[HSE06 ΔSCF on r2SCAN+rVV10 geometries] bare GaAs(110), O atom (bonded to Ru, and to As and Ga of the surface) of intact adsorbed RuO4, coverage 0.74 per nm² (remark: not checked against measurements; partly dissociated, with a bond stretched by over 18%; a bond of the surface opens; less sure, as electrons probably drifted into a level that the hole pulls down): O 1s core-level shift (CLS) from the line of O bound to Ru in gas-phase RuO4 = -3.58 eV
[r2SCAN ΔSCF on r2SCAN+rVV10 geometries] adsorbate-free β-Si3N4(0001), O atom (bonded to C, and to Si of the surface) of intact adsorbed HCOOH, at a coverage of 0.67/nm² (remark: not checked against measurements; the surface is metastable, as it has a lower form; at best metastable, as a reacted form is lower): O 1s core-level shift (CLS) from the line of O bound to C in gas-phase HCOOH = -1.40 eV, ΔBE_initial(O 1s) vs. O bonded to C in HCOOH(g) = 0.52 eV, final-state effect on the O 1s core-electron binding energy shift from O bonded to C in gaseous HCOOH = -1.92 eV
[PBEsol ΔSCF on HSE06 geometries] amorphous Al2O3 on amorphous In3GaZn2O8, O atom (bonded to 1 Zn at 1.95 Å and 2 In at 2.07 Å; 5.7 Å from the defect's centre; 6.8 Å into the amorphous In3GaZn2O8 from the interface) at an O vacancy (charge 0; 6.8 Å into the amorphous In3GaZn2O8 from the interface) in a stack (remark: atoms' shifts narrowly missed their lab check; one small model of the interface; includes a wider rearrangement of the stack; atoms move off their sites): O 1s core-level shift with respect to the mean binding energy in the interior of a-In3GaZn2O8 without the defect = -1.16 eV, ΔE_init(O 1s) relative to the mean binding energy inside defect-free a-In3GaZn2O8 = -1.14 eV, O 1s binding energy shift arising from final-state effects, relative to the average line inside the amorphous In3GaZn2O8 in the absence of the defect = -0.02 eV
[LAK ΔSCF on r2SCAN geometries] indium zinc oxide (amorphous, 2 In per 1 Zn), O atom (of a hydroxyl; neighbours Zn at 2.10 Å (which has 4 O), In at 2.15 Å (5 O), In at 2.23 Å (5 O); H at 1.016 and 2.27 Å; 1.02 Å from the defect) at two interstitial H from a split H2 (charge 0; as one H on metal and a hydroxyl; the metals nearest to either H are Zn at 1.8 Å, In at 2.0 Å, Zn at 2.5 Å, In at 2.6 Å and In at 2.6 Å) (remark: a learned potential made the glass): ΔEB(O 1s) with respect to the pristine-film O average = 2.09 eV
[PBEsol ΔSCF on r2SCAN geometries] zinc blende Si0.5Ge0.5 (space group F-43m), oxygen in an interstitial position complexed with silicon-site gallium (O_{i}–Ga_{Si}), an ordered alloy, charge -1, atom: O with 1 Si at 1.61 Å and 1 Ge at 1.82 Å, part of the defect (remark: such values missed their lab check; one k-point can split like atoms by about 0.3 eV): ΔEB(O 1s) relative to O_i (q = 0) = -0.35 eV
[LAK ΔSCF on r2SCAN geometries] a-InGaZnO4 at a low density of 5.24 g/cm³, O atom (of a hydroxyl; neighbours Zn at 2.00 Å (which has 4 O), Zn at 2.06 Å (4 O), Zn at 2.11 Å (4 O); H at 0.987 Å; 0.99 Å from the defect) at interstitial H (charge +1; as a hydroxyl; nearest metals Zn at 2.4 Å, Zn at 2.4 Å, Zn at 2.7 Å, In at 2.8 Å and Ga at 2.9 Å) (remark: a learned potential made the glass; includes a lasting rearrangement of the glass; without the cell's charged background, about 0.2 eV higher per unit of positive charge): ΔEB(O 1s) with respect to the pristine-film O average = 1.00 eV
[HSE06 ΔSCF] amorphous InGaZn4O7 capped with amorphous HfO2, O atom (bonded to 1 H at 1.02 Å, 1 Ga at 1.84 Å and 1 Hf at 2.15 Å; bonded to the added H; at the interface) at an O vacancy with added 2 H (charge +4; 1.8 Å into the amorphous HfO2 from the interface) in a stack (remark: atoms' shifts narrowly missed their lab check; one small model of the interface; includes a wider rearrangement of the stack; the passivant doesn't stay bonded at the defect): core-level O 1s binding-energy shift (relative to the mean line inside the atom's own layer without the defect) = 2.53 eV
[LAK ΔSCF on r2SCAN geometries] gallium zinc oxide (amorphous, 1 Ga per 1 Zn), O atom (of a hydroxyl; neighbours Ga at 1.88 Å (which has 4 O), Ga at 1.90 Å (4 O); H at 1.003 Å; 1.0 Å from the defect) at interstitial H (charge +1; as a hydroxyl; nearest metals Ga at 2.4 Å, Ga at 2.5 Å, Zn at 2.8 Å, Zn at 2.8 Å and Ga at 3.0 Å) (remark: a learned potential made the glass; without the cell's charged background, about 0.2 eV higher per unit of positive charge): ΔEB(O 1s) with respect to the pristine-film O average = 2.32 eV
[HSE06 ΔSCF] Al2O3 on GaN(0001), O atom (bonded to 3 Al at 1.72 to 1.87 Å; 3.0 Å from the defect's centre; 2.9 Å into the amorphous Al2O3 from the interface at the Ga face (0001) of GaN) at interstitial H (charge -1; 4.2 Å into the amorphous Al2O3 from the interface at the Ga face (0001) of GaN) in a stack (remark: atoms' shifts narrowly missed their lab check; one small model of the interface; the glass has partly ordered): O 1s core-level shift with respect to the mean binding energy in the interior of a-Al2O3 without the defect = -1.14 eV
[PBEsol ΔSCF on r2SCAN geometries] ordered Hf0.5Zr0.5O2 (space group Pc), zirconium-site yttrium complexed with hafnium-site strontium (Y_{Zr}–Sr_{Hf}), polar orthorhombic phase, Hf and Zr in alternate (001) planes, charge -1, atom: O with 1 O at 1.49 Å, 1 Hf at 2.08 Å, 1 Y at 2.24 Å and 1 Sr at 2.64 Å, 2.2 Å from the defect (remark: such values missed their lab check; less sure, as charge may have moved towards the hole): O 1s core-level shift relative to the same site in the perfect crystal = 2.56 eV, O 1s core-level binding energy shift relative to the average over O sites in the perfect crystal = 2.33 eV
[HSE06 ΔSCF on r2SCAN geometries] zircon (ZrSiO4), hydrogen in an interstitial position complexed with an oxygen monovacancy (H_{i}–V_{O}), charge -3, atom: O with 1 Si at 1.58 Å and 1 Zr at 2.00 Å, 4.3 Å from the defect (remark: such values missed their lab check): O 1s XPS chemical shift relative to the defect-free host = -1.52 eV
[HSE06 ΔSCF on r2SCAN geometries] cubic Sc2O3, scandium monovacancy complexed with oxygen-site fluorine (V_{Sc}–F_{O}), charge -2, on the Sc site with 6 O at 2.12 Å, atom: O with 3 Sc at 1.97 to 2.08 Å, 2.4 Å from the defect (remark: such values missed their lab check): O 1s XPS chemical shift relative to the defect-free host = -1.30 eV
[PBEsol ΔSCF on HSE06 geometries] SiO2 on the polar planes of GaN, O atom (bonded to 2 Si at 1.59 to 1.60 Å with an angle of 154°; 4.3 Å from the defect's centre; 1.4 Å into the amorphous SiO2 from the interface at the N face (000-1) of GaN) at an O vacancy (charge 0; 1.3 Å into the amorphous SiO2 from the interface at the N face (000-1) of GaN) in a stack (remark: atoms' shifts narrowly missed their lab check; one small model of the interface): O 1s core-level shift with respect to the mean binding energy in the interior of a-SiO2 without the defect = -0.41 eV, ΔE_init(O 1s) relative to the mean binding energy inside defect-free a-SiO2 = 0.08 eV, O 1s binding energy shift arising from final-state effects, relative to the average line inside the amorphous SiO2 in the absence of the defect = -0.49 eV
[PBEsol ΔSCF on HSE06 geometries] HfO2/SiO2 dielectric stack on the (001) surface of Si0.75Ge0.25 constrained in plane to the Si lattice constant, O atom (bonded to 2 Si at 1.62 Å with an angle of 147°; 3.4 Å from the defect's centre; 2.5 Å into the amorphous SiO2 from the Si0.75Ge0.25/SiO2 interface at the channel's upper face) at a Si dangling bond (backed by one Ge, one O and one Si) with added CH3 (charge 0; 0.2 Å into the amorphous SiO2 from the Si0.75Ge0.25/SiO2 interface at the channel's upper face) in a stack (remark: atoms' shifts narrowly missed their lab check; one small model of the interface; the alloy is an ordered stand-in): defect-induced shift in the O 1s binding energy of the same atom = 0.01 eV, initial-state component of the O 1s CLS vs. the same atom in the defect-free cell = 0.08 eV, final-state relaxation contribution to the O 1s BE shift vs. the same atom with no defect = -0.07 eV
[r2SCAN ΔSCF] amorphous In-Ga-Zn-O (In:Ga:Zn = 1:1:2), O atom (neighbours Zn at 1.90 Å (which has 4 O), Zn at 2.02 Å (4 O), In at 2.11 Å (6 O), In at 2.20 Å (6 O)), quenched structure 7, no defects (remark: not checked against measurements; a learned potential made the glass): ΔEB(O 1s) with respect to the pristine-film O average = -0.13 eV
[PBEsol ΔSCF on r2SCAN geometries] amorphous Ta2O5 sandwiched between TiN(001) electrodes with 5.2 additional O atoms/nm², O atom (bonded to 2 Ta at 1.88 to 1.97 Å with an angle of 138°; 2.5 Å from the defect's centre; 4.1 Å into the amorphous Ta2O5 from the electrode's outer plane) at interstitial O (1.8 Å into the amorphous Ta2O5 from the electrode's outer plane) in a stack (remark: atoms' shifts narrowly missed their lab check; one small model of the interface; includes a wider rearrangement of the stack; the shift's zero is unsure by a few tenths of an eV): ΔEB(O 1s) relative to the mean EB 3 to 5.5 Å from the metal in amorphous Ta2O5 without the defect = -0.22 eV, O 1s core-level shift in the initial-state approximation, referenced to the average over sites 3–5.5 Å from the metal in defect-free a-Ta2O5 = -0.07 eV, final-state (screening) contribution to the O 1s binding-energy shift with respect to the mean peak position 3–5.5 Å from the metal in amorphous Ta2O5 without the defect = -0.15 eV
[r2SCAN ΔSCF on r2SCAN+rVV10 geometries] hydroxylated anatase TiO2(001) surface (4.7 terminal OH/nm²), O atom (bonded to Mo, and to Ti of the surface) of intact adsorbed MoO2Cl2, at a coverage of 0.78/nm² (remark: not checked against measurements; the real surface's full reconstruction is left out): O 1s core-level shift (CLS) from the line of O bound to Mo in gas-phase MoO2Cl2 = -1.54 eV, ΔBE_initial(O 1s) vs. O bonded to Mo in MoO2Cl2(g) = 0.02 eV, final-state effect on the O 1s core-electron binding energy shift from O bonded to Mo in gaseous MoO2Cl2 = -1.56 eV
[r2SCAN ΔSCF on HSE06 geometries] SiO2 on Si(110), O atom (bonded to 2 Si at 1.62 Å with an angle of 127°; 2.2 Å from the defect's centre; 5.3 Å into the amorphous SiO2 from the interface) at a Si dangling bond (backed by three O) with added Cl (charge 0; 4.6 Å into the amorphous SiO2 from the interface) in a stack (remark: atoms' shifts narrowly missed their lab check; one small model of the interface): O 1s core-level shift with respect to the mean binding energy in the interior of a-SiO2 without the defect = 0.02 eV
[HSE06 ΔSCF on r2SCAN geometries] α-Al2O3 (space group R-3c), aluminum-site hafnium complexed with oxygen-site carbon (Hf_{Al}–C_{O}), charge +1, atom: O with 3 Al at 1.81 to 2.12 Å and 1 Hf at 1.97 Å, 2.0 Å from the defect (remark: such values missed their lab check): O 1s XPS chemical shift relative to the defect-free host = 0.32 eV
[r2SCAN ΔSCF] indium zinc oxide (amorphous, 1 In per 1 Zn), O atom (of a hydroxyl; neighbours In at 2.16 Å (which has 6 O), In at 2.22 Å (5 O); H at 0.978 Å; 0.98 Å from the defect) at interstitial H (charge -1; as a hydroxyl; nearest metals Zn at 2.5 Å, In at 2.6 Å, In at 2.8 Å, Zn at 2.8 Å and In at 3.5 Å) (remark: a learned potential made the glass; it may ionize in a larger cell; metals trap two of the electrons, and in HSE06 such forms are almost never as stable as charge +1; includes a lasting rearrangement of the glass; without the cell's charged background, about 0.2 eV higher per unit of positive charge): ΔEB(O 1s) with respect to the pristine-film O average = 1.13 eV
[HSE06 ΔSCF on r2SCAN geometries] cubic In2O3, indium-site magnesium complexed with indium-site germanium (Mg_{In}–Ge_{In}), charge 0, on the In site with 6 O at 2.18 Å and the In site with 6 O at 2.13 to 2.23 Å, atom: O with 1 Ge at 1.91 Å, 2 In at 2.17 to 2.23 Å and 1 Mg at 2.38 Å, 1.9 Å from the defect (remark: such values missed their lab check): O 1s XPS chemical shift relative to the defect-free host = -0.04 eV
[PBEsol ΔSCF on r2SCAN geometries] argutite (GeO2), germanium-site antimony complexed with germanium-site gallium (Sb_{Ge}–Ga_{Ge}), charge 0, atom: O with 1 Ge at 1.87 Å, 1 Sb at 1.93 Å and 1 Ga at 1.96 Å, 1.9 Å from the defect (remark: such values missed their lab check): O 1s XPS chemical shift relative to the defect-free host = -0.04 eV
[HSE06 ΔSCF on r2SCAN geometries] monoclinic ZrO2 (space group P21/c), Ga on Zr's site next to Ta on Zr's site, charge 0, atom: O with 1 Ga at 2.02 Å, 1 Ta at 2.05 Å and 1 Zr at 2.13 Å, 2.0 Å from the defect (remark: such values missed their lab check): O 1s core-level shift relative to the same site in the perfect crystal = 0.12 eV, O 1s core-level binding energy shift relative to the average over O sites in the perfect crystal = -0.13 eV
[RPBE ΔSCF on r2SCAN+rVV10 geometries] clean (0001) surface of ruthenium, O atom (bonded to H and P; one of 2 alike) of intact adsorbed BuPO3H2, at a coverage of 0.63/nm² (remark: not checked against measurements): core-level O 1s binding-energy shift (relative to O bonded to H and P in gaseous BuPO3H2, after adding the adsorbate-free surface's work function) = -1.56 eV
[LAK ΔSCF on r2SCAN geometries] amorphous In-Ga-Zn oxide (In:Ga:Zn = 2:1:3), O atom (neighbours Zn at 1.95 Å (which has 4 O), Zn at 1.99 Å (4 O), Zn at 2.05 Å (4 O), Ga at 2.14 Å (4 O); 2.55 Å from the defect) at an O vacancy holding one H (charge +1; as H on metal; the missing O was bonded to 2 In, 1 Ga and 1 Zn; nearest metals Ga at 1.7 Å, In at 2.2 Å, In at 2.5 Å, Zn at 2.5 Å and Ga at 3.2 Å) (remark: not checked against measurements; a learned potential made the glass; without the cell's charged background, about 0.2 eV higher per unit of positive charge): ΔEB(O 1s) with respect to the pristine-film O average = 0.08 eV
[HSE06 ΔSCF on r2SCAN+rVV10 geometries] C-face 4H-SiC(000-1) with 1 ML of H in on-top sites, O atom (in HO2; bonded to H and O) of reacted O2 (turned into HO2 (with H from the slab, on C)), at a coverage of 1.02/nm² (remark: not checked against measurements; other products may be lower; less sure, as electrons probably drifted into a level that the hole pulls down): O 1s binding energy shift relative to O bonded to 2 H in gas-phase H2O = -3.63 eV
[HSE06 ΔSCF on r2SCAN geometries] indium zinc oxide (amorphous, 1 In per 5 Zn), O atom (neighbours Zn at 1.98 Å (which has 4 O), Zn at 2.05 Å (4 O), Zn at 2.05 Å (4 O), In at 2.22 Å (5 O); 2.46 Å from the defect) at an O vacancy (charge +2; the missing O was bonded to 1 In and 3 Zn; nearest metals Zn at 2.2 Å, In at 2.3 Å, Zn at 2.3 Å, Zn at 2.5 Å and Zn at 3.3 Å) (remark: not checked against measurements; a learned potential made the glass; without the cell's charged background, about 0.2 eV higher per unit of positive charge): ΔEB(O 1s) with respect to the pristine-film O average = 0.38 eV
[LAK ΔSCF on r2SCAN geometries] gallium zinc oxide (amorphous, 2 Ga per 1 Zn), O atom (neighbours Ga at 1.90 Å (which has 4 O), Ga at 1.90 Å (4 O), Ga at 1.95 Å (4 O); 2.37 Å from the defect) at an O vacancy (charge +2; the missing O was bonded to 2 Ga and 2 Zn; nearest metals Ga at 2.2 Å, Zn at 2.4 Å, Ga at 2.4 Å, Zn at 2.7 Å and Zn at 2.8 Å) (remark: not checked against measurements; a learned potential made the glass; without the cell's charged background, about 0.2 eV higher per unit of positive charge): ΔEB(O 1s) with respect to the pristine-film O average = 0.60 eV
[HSE06 ΔSCF on r2SCAN geometries] amorphous In-Ga-Zn-O (In:Ga:Zn = 1:1:4), O atom (of a hydroxyl; neighbours Zn at 2.03 Å (which has 5 O), Zn at 2.06 Å (4 O), In at 2.33 Å (6 O); H at 0.997 Å; 1.0 Å from the defect) at interstitial H (charge +1; as a hydroxyl; nearest metals Zn at 2.4 Å, In at 2.5 Å, Zn at 2.5 Å, In at 2.6 Å and Zn at 2.7 Å) (remark: a learned potential made the glass; includes a lasting rearrangement of the glass; without the cell's charged background, about 0.2 eV higher per unit of positive charge): ΔEB(O 1s) with respect to the pristine-film O average = 0.61 eV
[HSE06 ΔSCF on HSE06+D3(BJ) geometries] amorphous HfO2/monolayer WS2 stack, O atom (bonded to 3 Hf at 1.99 to 2.08 Å; 4.4 Å from the defect's centre; 4.1 Å into the amorphous HfO2 from the other interface) at an O vacancy (charge 0; 6.2 Å into the amorphous HfO2 from the interface) in a stack (remark: atoms' shifts narrowly missed their lab check; one small model of the interface): defect-induced shift in the O 1s binding energy of the same atom = -0.04 eV
[LAK ΔSCF on r2SCAN geometries] gallium zinc oxide (amorphous, 1 Ga per 5 Zn), O atom (neighbours Ga at 1.79 Å (which has 4 O), Ga at 1.83 Å (4 O), Zn at 2.12 Å (5 O)), quenched structure 5, no defects (remark: not checked against measurements; a learned potential made the glass): ΔEB(O 1s) with respect to the pristine-film O average = 0.35 eV
[PBEsol ΔSCF on r2SCAN geometries] TiN(001)/a-HfO2/TiN(001) MIM structure, O atom (bonded to 3 Hf at 1.99 to 2.19 Å; 2.2 Å from the defect's centre; 3.6 Å into the amorphous HfO2 from the electrode's outer plane) at interstitial F (1.7 Å into the amorphous HfO2 from the electrode's outer plane) in a stack (remark: atoms' shifts narrowly missed their lab check; one small model of the interface; the stack has a lower, rebuilt form; includes a wider rearrangement of the stack; atoms move off their sites): defect-induced shift in the O 1s binding energy of the same atom = -0.19 eV, initial-state component of the O 1s CLS vs. the same atom in the defect-free cell = -0.55 eV, final-state relaxation contribution to the O 1s BE shift vs. the same atom with no defect = 0.36 eV